formula  system  functional  remark  thermodynamic charge-state transition energy (0/-1) measured from the valence band top of 4H-SiC [eV]
C on Si's site with added F near the interface of SiO2 on the polar faces of 4H-SiC  0.8 Å into the 4H-SiC from interface 1, the Si face, (0001), of 4H-SiC against SiO2  r²SCAN  one site in one model; one charge is only metastable; the same calculation in HSE06 missed its lab check  3.62